DFT results

Crystal, Space group, System, Functional, Remark, CQ(⁹¹Zr) [MHz], Voronoi atomic spin population ρ [electrons]
monoclinic ZrO2, P21/c, "Al on Zr's site next to Cl on O's site, charge +1, spin 1/2, on the O site with 3 Zr at a mean 2.09 Å, about C1 symmetry, nucleus: Zr with 7 O at 2.01 to 2.41 Å, 2.17 Å from the atom with the most spin", DD-PBE0 on HSE06 geometries, this charge is never the stable one, -31.6, -0.013